Calculations on O4 Os1 Zn1 [Cmmm, orthorhombic] with r²SCAN yield a formation energy per atom of -1.25 eV atom⁻¹.
With r²SCAN, we obtain for Al3 Ga1 Li4 O8 [R-3m, rhombohedral] a formation energy per atom of -2.76 eV atom⁻¹.
Calculations on Al2 O4 V1 [Imma, orthorhombic] with r2SCAN+U yield a net magnetic moment μ of 0.00 μ_B/atom.
Calculations on a (110)-oriented surface of O8 Sr3 Ta2 [C2/c, monoclinic] with r²SCAN yield an ionization energy of 4.70 eV.